1. bare Ru(0001) slab, reaction HfCl4 → HfCl4* (between the inhibitors) at a full inhibitor layer of pivalic acid (bound by tBuCOOH → C5H9O2* + ½ H2; 3.8 per nm²), less one molecule per cell,, supercell area 1.57 nm², p<sub>gas</sub> = 10 Pa: transition-state theory on optB88-vdW//r²SCAN+rVV10 (remark: not checked against measurements; from a constrained structure, not a true saddle; other bonds change too; the inhibitors move aside, over an unknown barrier; the top may be a constrained point on the way into the layer; with estimated vibrations) log10 of the net rate per site in s⁻¹, ignoring competing reactions (150 °C) -1.7, log10 of the net rate per site in s⁻¹, ignoring competing reactions (250 °C) -1.4, log10 of the net rate per site in s⁻¹, ignoring competing reactions (350 °C) -1.1
2. a-TiO<sub>2</sub> slab with 4.1 surface OH per nm², reaction O-H* + MoCl5 → O-MoCl4* + HCl at a full inhibitor layer of acetylacetone (enol) (bound by Hacac + OH* → C5H7O2* + H2O; 2.0 per nm²), less one molecule per cell,, supercell area 1.46 nm², p<sub>gas</sub> = 10 Pa: transition-state theory on optB88-vdW//r²SCAN+rVV10 (remark: not checked against measurements; one patch of a glass that a learned potential made; with estimated vibrations) Arrhenius activation energy of the reaction from the adsorbed state (400 °C) 0.22 eV, log10 of the rate constant of the reaction from the adsorbed state in s⁻¹ (400 °C) 11.6, log10 of the reverse rate constant in s⁻¹ (400 °C) 11.8, log10 of the rate constant of desorption of the gaseous product in s⁻¹ (400 °C) 13.0, log10 of the reaction probability per collision (400 °C) 0.0
3. bare Ge(111), with adatoms and rest atoms (2×2), etch step NF3(g) → F (on 1 Ge) + NF2 (near the surface, with no covalent bond to it) (NF3 breaking its N-F bond), A = 1.66 nm² per surface cell: transition-state theory on r²SCAN+rVV10 (remark: not checked against measurements; the path was followed in a higher electronic state) log10 of the rate of crossing the barrier in s⁻¹ (from the gas at 1 Torr, per free site, 25 °C) -0.1, log10 of the rate of crossing the barrier in s⁻¹ (from the gas at 1 Torr, per free site, 250 °C) 1.1, log10 of the rate of crossing the barrier in s⁻¹ (from the gas at 1 Torr, per free site, 600 °C) 2.0, log10 of the rate constant of crossing the barrier in s⁻¹ (from the adsorbed state, 25 °C) 6.5, log10 of the rate constant of crossing the barrier in s⁻¹ (from the adsorbed state, 250 °C) 9.0
4. substitutional C at the Cu site 3.5 Å below the Al-terminated θ-CuAl<sub>2</sub>(001) surface, optimized geometry has C off its nominal site: rev-vdW-DF2 (remark: this method missed its lab check on pure metals) substitution energy (C taken from gaseous CH4 minus 2 H2, Cu returned to solid Cu) 3.43 eV
5. HCl adsorbed on diamond(100)-(2×1), with one H on each dimer atom, coverage 0.99 per nm², intact: r²SCAN+rVV10 (remark: not checked against measurements) adsorption energy (negative if bound) -0.17 eV
6. deformation-type (intrinsic) stacking fault on (111) in a random fcc Al<sub>0.917</sub>Ag<sub>0.083</sub> alloy, segregation not included: RPBE on r²SCAN geometries (remark: the same calculation in r2SCAN missed its lab check) fault energy 139 mJ/m²
7. amorphous InZnO_x (In/Zn = 5/1), In atom (bonded to 5 O; 2.50 Å from the defect) at interstitial H (charge +1; as a hydroxyl; nearest metals In at 2.5 Å, In at 2.6 Å, In at 2.7 Å, In at 2.9 Å and In at 3.0 Å): LAK on r²SCAN geometries (remark: such values missed their lab check, which had only other elements; a learned potential made the glass) quadrupole coupling C_Q of ¹¹⁵In 319 MHz
8. the gas-phase dissociation SiF3(OEt)⁺ → SiF3⁺ + OEt: ωB97M-V//ωB97X-D3(BJ) (remark: not checked against measurements; a structure keeps a stray imaginary mode) dissociation energy at 0 K 3.64 eV
9. hydroxylated (-111) surface of monoclinic HfO<sub>2</sub> with 2.3 terminal and 2.3 bridging OH groups per nm², Cl atom (bonded to Hf of the surface) of reacted SiCl2 (split into ClSi (on Hf and O) and Cl (on Hf)), surface concentration Γ = 0.76 nm⁻²: r²SCAN+rVV10 (remark: other products may be lower) bond length Cl-Hf (to the surface) 2.48 Å, height above the adsorbate-free surface's top heavy atom 0.9 Å
10. gas-phase electron-impact dissociative ionization e + OsBr<sub>4</sub> → OsBr<sub>3</sub>⁺ + Br + 2e: PBE0-D3(BJ)//ωB97X-D3(BJ) (remark: not checked against measurements; a ground state's spin is unsure) thermochemical threshold energy at 0 K 11.01 eV
11. silicon (100)-(2×1) surface with one NH<sub>2</sub> group and one hydrogen atom per dimer and the groups lined up on one side of the row, band of the scissor of NH2 bonded to Si (3 modes per cell) at the reacting site before the step N-H* + SiMe3(NMe2) → N-SiMe3* + HNMe2, A<sub>cell</sub> = 1.2 nm²: r²SCAN+rVV10 (remark: not checked against measurements; this method's intensities are noisy on Si and Ge, and weak ones by twofold or more) infrared intensity (per cell, field normal to the surface) 37 km/mol
12. HfO<sub>2</sub> (polar orthorhombic Pca2₁) doped with Pr on 12.5% of the cation sublattice and charge-balanced by vacancies on 3.12% of O sites, relaxed lattice parameters and positions (zero stress), one Hf<sub>28</sub>Pr<sub>4</sub>O<sub>62</sub> SQS, no configurational averaging: PBEsol (remark: not checked against measurements; the polar phase is strongly distorted) lattice constant a 5.228 Å, lattice constant b 5.092 Å, lattice constant c 5.143 Å
13. TaSi2 in P6222, randomly placed Si atoms on Ta sites, 3.2 per 100 lattice sites, or 10% of the Ta sites: PBEsol (remark: many defects may have changed form on relaxing) density of states at the Fermi level 0.32 states/(eV atom)
14. a-SiO<sub>2</sub> surface at a free OH coverage of 1.4 per nm², recoil ejection of H from the surface, outermost H atom with 1 H-O bond to the surface, recoil along the outward surface normal, 1.45 nm² cell, 0 K: r²SCAN molecular dynamics (remark: not checked against measurements; a learned potential made the glass) outward kinetic energy left to the H once it has escaped (estimated after a recoil of 7.391 eV) 0.27 eV, outward kinetic energy left to the H once it has escaped (estimated after a recoil of 7.797 eV) 0.80 eV
15. gas-phase dissociative ionization e⁻ + HfCpBr2 → HfBr2⁺ + Cp + 2 e⁻: ωB97M-V//ωB97X-D3(BJ) (remark: not checked against measurements) thermochemical threshold energy at 0 K 12.17 eV
16. ZrO<sub>2</sub> (polar orthorhombic Pca2₁) doped with Sr on 3.12% of the cation sublattice and charge-balanced by vacancies on 1.56% of O sites, (001) layer biaxially strained by +1%, one Zr<sub>31</sub>SrO<sub>63</sub> quasirandom cell, no configurational averaging: HSE06 on r²SCAN+rVV10 geometries (remark: not checked against measurements) theoretical band gap (counting any defect levels) 5.03 eV
17. clean monoclinic WO<sub>3</sub>(001), ordered monolayer of the sulfonic acid C8H18O3S (R-SO3H → RSO3* + H*, R = octyl, H* on a surface anion): BEEF-vdW on rev-vdW-DF2 geometries (remark: not checked against measurements; a small difference, which magnifies errors; at one density or more, protons moved, so the layer isn't quite the equation's product) reaction energy per added molecule (on going from 1.84 to 3.69 per nm², negative if favourable) -1.1 eV
18. splitting of an adsorbed H<sub>2</sub> molecule into 2 H adatoms on Cl-precovered Mo(110), Cl coverage 5.3 nm⁻², lateral cell area: 1.12 nm²: RPBE//rev-vdW-DF2 reverse activation barrier from the separately adsorbed products 1.08 eV, energy of the transition state relative to the gas-phase reactant 0.22 eV, energy of the transition state less that on the clean surface, both relative to the gas 0.36 eV
19. isolated C⁰–N⁰ atom pair, lowest state found, impact parameter b = 0, vs. E<sub>cm</sub>: scalar-relativistic MP2 (remark: not checked against measurements) distance of closest approach (at 1 eV) 0.879 Å, distance of closest approach (at 3 eV) 0.857 Å, distance of closest approach (at 10 eV) 0.800 Å, distance of closest approach (at 30 eV) 0.701 Å, distance of closest approach (at 100 eV) 0.542 Å, distance of closest approach (at 300 eV) 0.3576 Å
20. Ca adatom on a CrB-type CaSi(010) surface whose outermost layer is calcium, bulk-truncated surface, most stable termination: RPBE (remark: not checked against measurements; uses lower magnetic states in which it wasn't relaxed) effective formation energy (against the bulk, stoichiometric crystal at 300 °C) 1.44 eV
21. gaseous RuEt(CO), name: carbonyl(ethyl)ruthenium: binary-encounter-Bethe (BEB) theory on Hartree-Fock orbitals with an ωB97M-V threshold (remark: not checked against measurements; Hartree-Fock's electronic state may differ from DFT's) total electron-impact ionization cross section at 50 eV 13.6 Å², total electron-impact ionization cross section at 70 eV 14.5 Å², total electron-impact ionization cross section at 100 eV 14.2 Å², total electron-impact ionization cross section at 200 eV 11.6 Å², total electron-impact ionization cross section at 500 eV 6.96 Å², total electron-impact ionization cross section at 1000 eV 4.26 Å²
22. Al(N(CH3)2)(Me-amd) adsorbed on Al/Co-terminated CoAl(110), Me-amd: N,N'-dimethylacetamidinate: r²SCAN+rVV10//rev-vdW-DF2 (remark: the same calculation in rev-vdW-DF2 missed its lab check; the slab's lower magnetic state isn't used) formation energy (against Al(s), CH4(g), NH3(g) and H2(g)) 3.30 eV
23. nickel monosilicide in #62, vacancy-mediated migration of yttrium, Ni-site species + V_Ni pair, cell setting with b < a < c: PBEsol on r²SCAN geometries (remark: not checked against measurements; activation energies built on it missed their lab check) migration barrier (along [010]) 2.28 eV, upper bound on the migration barrier (within the (001) plane) 2.98 eV, upper bound on the migration barrier (in all three dimensions) 3.40 eV, top of the highest hop in which the guest moves (above the lowest guest-vacancy pair) 2.28 eV
24. CH<sub>4</sub>* → CH<sub>3</sub>* + H* on the Si-terminated C54-TiSi<sub>2</sub>(111) surface: RPBE//rev-vdW-DF2 (remark: not checked against measurements) reaction energy (each species adsorbed separately) 0.47 eV